Simulation summary

Formula & Symmetry & Method & Tuned short-range Fock exchange fraction α [%] & Wannier spread Ω of the orbital used for tuning [Å²] \\
\hline
KCdSb & P63/mmc & an optimally tuned hybrid (PBE-based) & 31.8 & 4.24 \\
Sn$_{2}$AlCuP$_{4}$ & I$\bar{4}$2m & an optimally tuned hybrid (PBE-based) & 21.8 & 0.84 \\
InHg$_{2}$NaO$_{4}$ & C2/m & an optimally tuned hybrid (PBE-based) & 21.3 & 0.99 \\
PdRb$_{2}$C$_{2}$ & P$\bar{3}$m1 & an optimally tuned hybrid (PBE-based) & 26.4 & 1.57 \\
RbGeBr3 & Pna21 & an optimally tuned hybrid (PBE-based) & 44.3 & 1.84 \\
KPt$_{3}$C$_{7}$N$_{7}$ & C2 & an optimally tuned hybrid (PBE-based) & 33.9 & 1.27 \\
MgIn2Te4 & I-42m & an optimally tuned hybrid (PBE-based) & 33.2 & 3.05 \\
cubic CsPbBr3 & Pm-3m & an optimally tuned hybrid (PBE-based) & 44.1 & 1.89 \\
BiBa$_{2}$TlS$_{4}$ & Cm & an optimally tuned hybrid (PBE-based) & 30.0 & 4.21 \\
vacancy-ordered double perovskite caesium hafnium chloride & - & an optimally tuned hybrid (PBE-based) & 44.3 & 1.99 \\
CuLaPbS$_{3}$ & Cmcm & an optimally tuned hybrid (PBE-based) & 23.6 & 0.80 \\
NbSe$_{2}$Cl$_{2}$ & C2/m & an optimally tuned hybrid (PBE-based) & 10.5 & 3.39 \\
ZnLa$_{2}$O$_{4}$ & I4/mmm & an optimally tuned hybrid (PBE-based) & 22.2 & 1.65 \\
valentinite (antimony sesquioxide) & - & an optimally tuned hybrid (PBE-based) & 23.2 & 0.97 \\